Task: estimate the scalar-relativistic CCSD(T) result for the iron–iodine neutral-atom pair in isolation (lowest-energy state found, with respect to the isolated atoms) (remark: not checked against measurements).
Answer: interaction energy at a separation of 1.1 Å 106.1 eV, interaction energy at a separation of 1.3 Å 45.45 eV, interaction energy at a separation of 1.4 Å 29.05 eV, interaction energy at a separation of 1.5 Å 18.30 eV, interaction energy at a separation of 1.6 Å 11.14 eV and interaction energy at a separation of 1.8 Å 3.150 eV

Q: What does scalar-relativistic r2SCAN give for an isolated pair of neutral Cu and Pt atoms (lowest electronic state found, relative to the separate atoms) (remark: not checked against measurements; lacks spin-orbit coupling, which matters here)?
A: The interaction energy at a separation of 1.6 Å is 6.599 eV, the interaction energy at a separation of 1.8 Å is 0.201 eV, the interaction energy at a separation of 2 Å is -2.106 eV and the interaction energy at a separation of 2.2 Å is -2.691 eV.

Q: What does scalar-relativistic LDA give for the chlorine–strontium neutral-atom pair in isolation (lowest-energy state found, with respect to the isolated atoms) (remark: not checked against measurements)?
A: The interaction energy at a separation of 0.2 Å is 11729.0 eV, the interaction energy at a separation of 0.25 Å is 7174.3 eV, the interaction energy at a separation of 0.3 Å is 4680.8 eV, the interaction energy at a separation of 0.35 Å is 3236.9 eV, the interaction energy at a separation of 0.4 Å is 2336.9 eV and the interaction energy at a separation of 0.45 Å is 1692.3 eV.

Task: estimate the scalar-relativistic CCSD(T) result for the carbon–tungsten neutral-atom pair in isolation (lowest-energy state found, with respect to the isolated atoms) (remark: not checked against measurements; lacks spin-orbit coupling, which matters here).
Answer: interaction energy at a separation of 0.8 Å 123.1 eV, interaction energy at a separation of 0.9 Å 70.07 eV, interaction energy at a separation of 1 Å 39.32 eV, interaction energy at a separation of 1.1 Å 20.81 eV, interaction energy at a separation of 1.2 Å 9.445 eV and interaction energy at a separation of 1.3 Å 2.545 eV

Q: What does scalar-relativistic PBE0 give for the silicon–zinc neutral-atom pair in isolation (lowest-energy state found, with respect to the isolated atoms) (remark: not checked against measurements)?
A: The interaction energy at a separation of 1.8 Å is 1.191 eV, the interaction energy at a separation of 2 Å is -0.299 eV and the interaction energy at a separation of 2.2 Å is -0.844 eV.

Task: estimate the scalar-relativistic LDA result for the rhodium–iodine neutral-atom pair in isolation (lowest-energy state found, with respect to the isolated atoms) (remark: not checked against measurements).
Answer: interaction energy at a separation of 0.8 Å 652.5 eV, interaction energy at a separation of 0.9 Å 410.3 eV, interaction energy at a separation of 1 Å 263.3 eV, interaction energy at a separation of 1.1 Å 168.6 eV, interaction energy at a separation of 1.2 Å 107.3 eV and interaction energy at a separation of 1.3 Å 68.02 eV

Q: What does scalar-relativistic LDA give for the ruthenium–bismuth neutral-atom pair in isolation (lowest-energy state found, with respect to the isolated atoms) (remark: not checked against measurements)?
A: The interaction energy at a separation of 0.9 Å is 483.0 eV, the interaction energy at a separation of 1 Å is 306.6 eV and the interaction energy at a separation of 1.1 Å is 198.4 eV.

Q: What does scalar-relativistic MP2 give for the cadmium–xenon neutral-atom pair in isolation (lowest-energy state found, with respect to the isolated atoms) (remark: not checked against measurements)?
A: The interaction energy at a separation of 2.6 Å is 1.243 eV, the interaction energy at a separation of 2.8 Å is 0.684 eV, the interaction energy at a separation of 3 Å is 0.359 eV, the interaction energy at a separation of 3.25 Å is 0.138 eV, the interaction energy at a separation of 3.5 Å is 0.031 eV and the interaction energy at a separation of 3.75 Å is -0.016 eV.

Q: What does scalar-relativistic LDA give for the neon–cesium neutral-atom pair in isolation (lowest-energy state found, with respect to the isolated atoms) (remark: not checked against measurements)?
A: The interaction energy at a separation of 2 Å is 2.322 eV, the interaction energy at a separation of 2.2 Å is 1.019 eV, the interaction energy at a separation of 2.4 Å is 0.413 eV, the interaction energy at a separation of 2.6 Å is 0.147 eV, the interaction energy at a separation of 2.8 Å is 0.037 eV and the interaction energy at a separation of 3 Å is -0.005 eV.

Task: estimate the scalar-relativistic MP2 result for the titanium–cobalt neutral-atom pair in isolation (lowest-energy state found, with respect to the isolated atoms) (remark: not checked against measurements; less sure, as one determinant describes the pair poorly; far from CCSD(T), as second order isn't enough).
Answer: interaction energy at a separation of 1.2 Å 9.051 eV, interaction energy at a separation of 1.3 Å 0.213 eV, interaction energy at a separation of 1.5 Å -6.427 eV and interaction energy at a separation of 1.6 Å -5.519 eV

Q: What does scalar-relativistic r2SCAN give for the iron–niobium neutral-atom pair in isolation (lowest-energy state found, with respect to the isolated atoms) (remark: not checked against measurements)?
A: The interaction energy at a separation of 0.6 Å is 963.2 eV, the interaction energy at a separation of 0.7 Å is 526.0 eV, the interaction energy at a separation of 0.8 Å is 288.4 eV, the interaction energy at a separation of 0.9 Å is 162.9 eV, the interaction energy at a separation of 1 Å is 93.59 eV and the interaction energy at a separation of 1.1 Å is 53.53 eV.

Q: What does scalar-relativistic PBE0 give for the cobalt–iodine neutral-atom pair in isolation (lowest-energy state found, with respect to the isolated atoms) (remark: not checked against measurements)?
A: The interaction energy at a separation of 0.7 Å is 665.3 eV, the interaction energy at a separation of 0.8 Å is 409.8 eV, the interaction energy at a separation of 0.9 Å is 255.7 eV, the interaction energy at a separation of 1 Å is 157.5 eV, the interaction energy at a separation of 1.1 Å is 98.37 eV and the interaction energy at a separation of 1.2 Å is 63.67 eV.

Task: estimate the scalar-relativistic PBE0 result for the iron–nickel neutral-atom pair in isolation (lowest-energy state found, with respect to the isolated atoms) (remark: not checked against measurements).
Answer: interaction energy at a separation of 2 Å -0.936 eV

Q: What does scalar-relativistic Hartree-Fock give for the bromine–cesium neutral-atom pair in isolation (lowest-energy state found, with respect to the isolated atoms) (remark: not checked against measurements)?
A: The interaction energy at a separation of 2.2 Å is 2.396 eV, the interaction energy at a separation of 2.4 Å is -0.445 eV and the interaction energy at a separation of 2.6 Å is -1.979 eV.

Q: What does scalar-relativistic LDA give for the hydrogen–krypton neutral-atom pair in isolation (lowest-energy state found, with respect to the isolated atoms) (remark: not checked against measurements)?
A: The interaction energy at a separation of 1.2 Å is 4.294 eV, the interaction energy at a separation of 1.3 Å is 3.039 eV, the interaction energy at a separation of 1.4 Å is 2.164 eV, the interaction energy at a separation of 1.5 Å is 1.538 eV, the interaction energy at a separation of 1.6 Å is 1.084 eV and the interaction energy at a separation of 1.8 Å is 0.513 eV.

Q: What does scalar-relativistic CCSD(T) give for the boron–zirconium neutral-atom pair in isolation (lowest-energy state found, with respect to the isolated atoms) (remark: not checked against measurements)?
A: The interaction energy at a separation of 1.5 Å is 0.913 eV, the interaction energy at a separation of 1.6 Å is -0.572 eV and the interaction energy at a separation of 1.8 Å is -1.807 eV.